Simulation summary

[optB88-vdW//r2SCAN+rVV10] amorphous HfO2 with 6.7 OH per nm², reaction [CH3S]* + HfCl4 → Cl* + [CH3S]HfCl3 at a full inhibitor layer of methanethiol (bound by MeSH + OH* → CH3S* + H2O; 3.3 per nm²), 1.19 nm² cell (remark: not checked against measurements; in the adsorbed product the ligand only bridges to the surface; one patch of a glass that a learned potential made): reaction energy (from the separated reactants to the adsorbed products) = -1.14 eV